crystal, case, method, remark, ¹⁷O C_Q [MHz], quadrupolar asymmetry
amorphous InGaZnO4 (a-InGaZnO4), "O atom (bonded to 1 Ga and 2 Zn; to 1 Ga and 3 Zn without the defect; 3.96 Å from the defect) at an O vacancy holding one H (charge +1; as H on metal; the missing O was bonded to 1 In, 1 Ga and 2 Zn; nearest metals Ga at 1.9 Å, Zn at 2.3 Å, Zn at 2.4 Å, In at 2.5 Å and Zn at 3.2 Å)", r²SCAN, "such values missed their lab check; a learned potential made the glass; the sign means little, as η is near 1", 5.20, 0.96